First-principles data

Q: What does PET-OMat-S (machine-learned potential) give for WFeIr2 (space group No. 139)?
A: The mean atomic volume is 14.1 Å^3/atom.

Q: What does MS-B86bl give for Zn4SbPN6 (space group No. 8)?
A: The mean atomic volume is 11.9 Å^3/atom.

Q: What does PBEsol give for CdIn2Sn6 (space group No. 71)?
A: The mean atomic volume is 25.6 Å^3/atom.

Task: estimate the PBEsol result for Cu8Ti2Pt (space group No. 12).
Answer: mean atomic volume 12.6 Å^3/atom

Q: What does SevenNet-0 (machine-learned potential) give for Ce2GdMn6Si6 (space group Fmmm)?
A: The mean atomic volume is 16.1 Å^3/atom.

Q: What does PET-OMat-S (machine-learned potential) give for Cd5ZnS4TeSe (space group No. 6)?
A: The mean atomic volume is 27.2 Å^3/atom.

Task: estimate the PBEsol result for IrCuAl2 (space group No. 67).
Answer: mean atomic volume 13.3 Å^3/atom

Task: estimate the OFR2 result for ordered Ta0.25Nb0.75NO (space group No. 5).
Answer: mean atomic volume 13.1 Å^3/atom

Q: What does PBEsol give for ordered CoGa0.25Al0.75 (space group No. 47)?
A: The mean atomic volume is 11.3 Å^3/atom.

Task: estimate the PBEsol result for TiPdIn (space group No. 194).
Answer: mean atomic volume 16.8 Å^3/atom

Q: What does r2SCAN+SOC give for NbV2W9 (space group No. 71)?
A: The mean atomic volume is 15.6 Å^3/atom.

Task: estimate the PBEsol result for FeRh4ZnSnPb (space group No. 119).
Answer: mean atomic volume 15.1 Å^3/atom

Task: estimate the r2SCAN result for Ba4TeI4 (space group No. 12).
Answer: mean atomic volume 46.8 Å^3/atom

Q: What does PET-OMAD-S (machine-learned potential) give for infinite-layer SrCuO2 (space group P4/mmm)?
A: The mean atomic volume is 12.9 Å^3/atom.

Task: estimate the HSE06 result for K4Pd2H6BrCl (space group No. 44).
Answer: mean atomic volume 19.9 Å^3/atom

Q: What does r2SCAN+rVV10 give for ordered MoS0.75Te1.25 (space group No. 8)?
A: The mean atomic volume is 22.8 Å^3/atom.

Task: estimate the r2SCAN+rVV10 result for NbCr2SeS5 (space group No. 8).
Answer: mean atomic volume 19.0 Å^3/atom

Task: estimate the LDA result for GaSi3Sn4Bi4 (space group No. 8).
Answer: mean atomic volume 24.4 Å^3/atom

Q: What does r2SCAN give for ordered SrNiSn0.5Si1.5 (space group No. 8)?
A: The mean atomic volume is 19.7 Å^3/atom.

Q: What does PBEsol give for Li2WPd9 (space group No. 123)?
A: The mean atomic volume is 14.2 Å^3/atom.

Q: What does r2SCAN give for Hf2WAl3 (space group No. 166)?
A: The mean atomic volume is 17.4 Å^3/atom.

Task: estimate the r2SCAN result for ScTiNi4AlGa (space group No. 44).
Answer: mean atomic volume 13.7 Å^3/atom

Task: estimate the PBEsol result for Ti5Ru4Ga (space group No. 123).
Answer: mean atomic volume 14.3 Å^3/atom

Task: estimate the HSE06 result for NbVAu10 (space group C2/m) (remark: not the ground state).
Answer: mean atomic volume 17.6 Å^3/atom

Q: What does r2SCAN give for CaPbSn2S4 (space group No. 74)?
A: The mean atomic volume is 25.0 Å^3/atom.

Task: estimate the r2SCAN result for TaNb3Co8 (space group Imm2) (remark: doubtful).
Answer: mean atomic volume 13.0 Å^3/atom

Q: What does rev-vdW-DF2 give for diphosphorus trisulfide (space group No. 62)?
A: The mean atomic volume is 20.0 Å^3/atom.

Task: estimate the r2SCAN result for CoNiAl3 (space group No. 156).
Answer: mean atomic volume 13.4 Å^3/atom

Task: estimate the PET-OMAD-S (machine-learned potential) result for ordered YPt5Al1.5Ga0.5 (space group No. 38).
Answer: mean atomic volume 15.5 Å^3/atom

Q: What does PBEsol give for ordered NaBr0.25Cl0.75 (space group No. 221)?
A: The mean atomic volume is 23.2 Å^3/atom.

Q: What does PET-OMat-S (machine-learned potential) give for La2PtAl6Si4 (space group No. 166)?
A: The mean atomic volume is 20.8 Å^3/atom.

Task: estimate the PBEsol result for Cs2HfBr2Cl3I (space group Fmm2).
Answer: mean atomic volume 34.9 Å^3/atom